Formula	Space group	Method	Atomic volume [A^3/atom]
Rb₂ZrS₄	Pbca, #61	r2SCAN+rVV10	27.7